At the PBEsol + Boltzmann transport with a constant mean free path level, HfCo2Si2 (space group I4/mmm) (r2SCAN structure) (remark: the same calculation in r2SCAN missed its lab check; a component's sign depends on the scattering that is assumed) shows an ordinary RH at 295 K (H ∥ a, low-field limit, negative if electron-like) of 0.508 ×10⁻¹⁰ m³/C, a 295 K low-field ordinary Hall coefficient (B along c, electrons negative, holes positive) of -0.555 ×10⁻¹⁰ m³/C and a low-field ordinary Hall constant at 295 K, averaged over field directions (positive if hole-like) of 0.154 ×10⁻¹⁰ m³/C. According to RPBE, Si substituting for W at the coincidence interface of tetragonal WSi2(110) with Ti-terminated TiN(111) (one antisite atom per 0.71 nm², matched at 4:9 surface cells, rotated by 0.2°, TiN strained by 1.2% and 0.4%) (remark: not checked against measurements; an idealized interface, with no sites tried inside the TiN) has a lowest segregation energy, referenced to a substitutional site in bulk WSi2 (negative values favour segregation) of -3.63 eV. According to PBE0-D3(BJ)//ωB97X-D3(BJ), the gas-phase dissociation Ru(CO)3(thf) → Ru(CO)2(thf) + CO (thf: tetrahydrofuran) (remark: not checked against measurements) has a bond dissociation energy D_0 of 1.73 eV. At the harmonic transition-state theory on r²SCAN+rVV10//rev-vdW-DF2 level, CH3C(O)CHC(CH2)O(a) → CH3C(O)CHC(CH)O(a) + H(a) on the Si-terminated (111) face of CoSi2 (remark: the same calculation in rev-vdW-DF2 missed its lab check on barriers; the surface itself rearranges) shows a decadic logarithm of the forward rate coefficient in s⁻¹ at 200 °C of 5.0, a decadic logarithm of the forward rate coefficient in s⁻¹ at 300 °C of 6.4, a decadic logarithm of the forward rate coefficient in s⁻¹ at 400 °C of 7.4 and a log10 of the reverse rate coefficient in s⁻¹ per surface site at 300 °C, for unit coverages of the reacting species of 3.9.